Simulation summary

Calculations on the reaction IrCp(CO)2* + O* → Ir(CO)2* + cyclo[CH(O)CHCHCHCH]* on Ir(211) precovered with 7.7 O per nm² (in-plane cell area 1.82 nm²) with rev-vdW-DF2 (remark: this method missed its lab check on clean surfaces' barriers; an adsorbed state may be short-lived; a lower path, on which other bonds change too, may exist; only an estimate, as no saddle converged) yield an activation energy E<sub>a</sub> (reference: reactants adsorbed separately) of 2.44 eV.
Calculations on a wurtzite Al<sub>0.86</sub>Sc<sub>0.14</sub>N(0001) film sandwiched between N-terminated VN(111) electrodes under short-circuit conditions (8-cation-layer film, minority cations ordered in zigzag chains, NaCl-type VN electrodes strained to the film's lattice, monodomain, sharp interfaces) with r2SCAN+rVV10 (remark: not checked against measurements) yield a lower principal misfit strain in the electrode fitted to the film (+ tensile, − compressive) of -3.7 % and an electrode ε<sub>1</sub> (higher principal value, matched to film, tensile +) of -3.4 %.